DFT results

crystal, symmetry, system, method, remark, result
Fe2LaSi, "R-3m, rhombohedral", -, HISS, doubtful, c44 11.90 GPa; Poisson's ratio (Hill) 0.349; polycrystalline longitudinal sound velocity 4.380 km/s; aggregate shear-wave velocity V_S 2.108 km/s; Debye temperature from elastic constants 258.9 K
NbZrGe2Sb2, "P4mm, tetragonal", -, DFT-PBEsol, -, (ρλ)_ab 20.71 10⁻¹⁶ Ω m²; (ρλ)_c 80.22 10⁻¹⁶ Ω m²; Poisson's ratio (Hill) 0.209; polycrystalline longitudinal sound velocity 5.436 km/s; aggregate shear-wave velocity V_S 3.296 km/s; Debye temperature from elastic constants 402.3 K
GaIr2Zn, "Fm-3m, cubic", -, DFT-r2SCAN, -, lowest zone-center optical phonon frequency (negative if imaginary) 142.5 1/cm
AlGa2NP2, "I-4m2, tetragonal", -3% uniaxial strain along [001], PBEsol+D3(BJ), -, calculated band gap 0.90 eV